intermediate in the aqueous cleavage of the Ge-O bond of Ge(OH)3-OSiH3 (a cluster model of SiGe's oxide) by F⁻, 1 further explicit water, etchant at 1 mol/L, associative path; at this point: adduct | B3LYP-D4/C-PCM | Ge-O distance (bond to the leaving group) 1.881 Å | Ge-F distance (new bond) 1.883 Å | angle between the new bond and the bond to the leaving group 179 degrees
first transition state for Ge-O bond cleavage by F⁻ in the GeO2 cluster model Ge(OH)3-OGe(OH)3 in water, 2 further explicit waters, etchant at 1 mol/L, associative path; at this point: Ge-F forms | B3LYP-D4/C-PCM | Ge-O distance (bond to the leaving group) 1.784 Å | magnitude of the imaginary frequency 134 cm-1 | Ge-F distance (forming bond) 2.391 Å | angle between the forming bond and the bond to the leaving group 84 degrees